Formula	Space group	Theory	Remark	Computed band gap Eg [eV]
K2CdHgSb2	P-6m2	PBEsol	-	0.00
tetragonal Au3CaLu2	P4/mmm, no. 123	HISS	-	0.00
BaMnAs	P4/nmm	HSEsol	doubtful: it relaxed to a cell whose proportions differ from the given one's by over 8%	0.00
trigonal HfSSe	P3m1, no. 156	evGW0@r2SCAN	-	1.30